## ScIn$_{2}$GaN$_{4}$ in P3m1, under an applied pressure of 10 GPa
hybrid DFT (HSE06) results
computed VBM–CBM gap: 2.09 eV

## Na$_{2}$Cu$_{2}$TeO$_{6}$ in C2/m
DFT-PBEsol results
net magnetic moment μ: 0.00 μB/atom

## Ag4AsBr in R-3m, rhombohedral
PBE+D3 results
density of states N(E) averaged over approximately E$_{F}$ ± 0.2 eV: 0.165 states/eV per atom

## InGaSe$_{2}$ in I222, cell parameters taken from InGaTe$_{2}$
DFT-PBEsol results
computed direct band gap: 0.215 eV